AM05 predicts that SrLa2Se2F4 in I4/mmm (lattice fixed to that of SrLa2S2F4) has a calculated smallest direct gap of 1.188 eV.
MACE-MPA-0 (machine-learned potential) predicts that MgCdS2 in P4/mmm has a bulk modulus of 76 GPa.
HLE16 predicts that face-centered cubic argon has a median energy of the optical transitions of 17.72 eV.
GLLB-SC predicts that Y2ZnSnO6 in C2/m (under 2.5 GPa) has a calculated band gap of 4.8 eV.